First-principles data

formula  case  method  remark  result
aluminum nitride  Cd_Al center, charge +1, spin 1, about C1 symmetry, nucleus: Cd with 4 N at 2.08 to 2.23 Å, part of the defect, 2.2 Å from the atom with the most spin  DD-PBE0 on HSE06 geometries  -  ∫(ρ↑ − ρ↓) dV over the atom's Voronoi cell 0.102 electrons
indium zinc oxide (amorphous, 1 In per 2 Zn)  In atom (neighbours O at 2.13, 2.15, 2.17, 2.19 and 2.46 Å; H at 1.84 Å; nearest metal In at 2.98 Å; 1.84 Å from the defect) at an O vacancy holding one H (charge +1; as H on metal; the missing O was bonded to 3 In and 2 Zn; nearest metals Zn at 1.9 Å, In at 2.1 Å, In at 2.5 Å, In at 2.7 Å and Zn at 2.7 Å)  r²SCAN ΔSCF  not checked against measurements; a learned potential made the glass; without the cell's charged background, about 0.2 eV higher per unit of positive charge  In 3d core-level binding energy shift relative to the In average in the defect-free film -0.08 eV
trisilylamine adsorbed on Si(100)-(2×1), with one F on each dimer atom  coverage 0.85 per nm², intact  r²SCAN+rVV10  at best metastable, as a reacted form is lower in r2SCAN+rVV10  slab deformation energy 0.04 eV; deformation energy of the adsorbate 0.05 eV; interaction energy of the strained adsorbate and surface in the distortion/interaction analysis -0.61 eV; adsorption energy contribution from nonlocal vdW correlation -0.32 eV
H-occupied O vacancy in amorphous In-Ti oxide with In:Ti = 5:1  site average  r²SCAN + transition-state theory  a learned potential made the glass; not checked against measurements; in r2SCAN it would probably ionise first at some sites  log10(k/s⁻¹) for the lowest-barrier M–H → hydroxyl conversion at 100 °C, q = +1 -0.5; log10(k/s⁻¹) for the lowest-barrier M–H → hydroxyl conversion at 250 °C, q = +1 3.4; log10(k/s⁻¹) for the lowest-barrier M–H → hydroxyl conversion at 400 °C, q = +1 5.6
α-cristobalite SiO2(101) with 4.9 single silanols per nm²  reaction Zr-O-H* + SiH3(NiPr2) → Zr-O-SiH3* + HNiPr2 (next cycle's ligand exchange; following O-H* + ZrCl4 → O-ZrCl3* + HCl and then O-ZrCl3* + H2O → O-ZrCl2(OH)* + HCl and then O-ZrCl2(OH)* + H2O → O-ZrCl(OH)2* + HCl and then O-ZrCl(OH)2* + H2O → O-Zr(OH)3* + HCl; the grafted Zr is bonded to one O and one OH of the surface), 1.63 nm² cell  r²SCAN+rVV10  -  zero-point correction to the activation barrier (from an intermediate) -0.03 eV; vibrational zero-point contribution to the saddle-point energy relative to the reactants at infinite separation 0.02 eV; ZPE correction to the pre-reaction adsorption energy -0.03 eV; change in zero-point energy from isolated reactants to isolated products 0.04 eV
clean InAs (110) facet  reaction AsH2C(CH3)3(g) → AsHC(CH3)3* + H* (dissociative adsorption; AsHC(CH3)3 goes to the In atom and H to the As atom) at two bonded surface atoms (bare In and bare As), lateral cell area of 1.57 nm²  ωB97M-V//r²SCAN+rVV10  r2SCAN+rVV10 missed its lab check on barriers  activation barrier relative to the adsorbed state 1.59 eV; E_TS − E(separated reactants) 0.60 eV; energy barrier of the reverse step 1.46 eV
Pd substituting for one Al atom at a depth of 2.3 Å in Al-terminated θ-CuAl2(001)  -  rev-vdW-DF2  -  vertical position of Pd above the clean surface's outermost atoms -2.51 Å; distance of Pd from the ideal lattice position 0.34 Å; r(Pd–nearest Al) 2.51 Å; r(Pd–nearest Cu) 2.65 Å; Bader charge on Pd -1.33 e; maximum displacement of the host atoms 0.37 Å
Si-terminated TaSi2(10-12) slab with Sc substituted at one Si site 1.9 Å below the surface  -  BEEF-vdW on rescaled rev-vdW-DF2 geometries  the same calculation in rev-vdW-DF2 missed its lab check on pure metals  E_sub (Sc replacing Si, solid Sc and Si as references) 1.70 eV; ΔE_seg (this site minus the equivalent site at 4.2 Å depth) 0.33 eV